First-principles data

Task: estimate the r²SCAN+rVV10 result for C8H10Br2 (space group C2/c, No. 15).
Answer: electron mass (at 6° from a) 1.5 m_e, electron mass (at 6° from the normal to the ab plane) 2.4 m_e and electron mass (along b) 5.2 m_e

Q: What does r²SCAN+U give for RbLuCoO3 (space group Cmcm)?
A: The electron mass (along c) is 2.0 m_e and the electron mass (along a) is 2.8 m_e.

Task: estimate the r²SCAN+rVV10 result for the magnesium scandium iodide MgSc2I6 (space group C2/m, No. 12).
Answer: electron mass (along b) 0.61 m_e

Q: What does r2SCAN meta-GGA give for Rb3La(PO4)2 (space group P-3m1, No. 164)?
A: The electron mass (along c) is 41 m_e.

Task: estimate the r2SCAN meta-GGA result for the strontium calcium scandium oxide SrCa2Sc6O12 (space group P-3, No. 147).
Answer: electron mass (in the ab plane) 34 m_e and electron mass (along c) 0.34 m_e

Task: estimate the r²SCAN+U result for BaCo(PO4)2 (space group R-3).
Answer: electron mass (in the ab plane) 11 m_e

Task: estimate the r2SCAN meta-GGA result for the sodium protactinium niobium nitride Na3PaNb2N6 (space group C2/m, No. 12).
Answer: electron mass (along b) 0.34 m_e, electron mass (at 15° from [101]) 1.4 m_e and electron mass (at 25° from c) 11 m_e

Task: estimate the r²SCAN+rVV10 result for BiGaSe3 (space group P21/m).
Answer: electron mass (along a) 0.16 m_e, electron mass (along b) 0.24 m_e and electron mass (along c) 3.8 m_e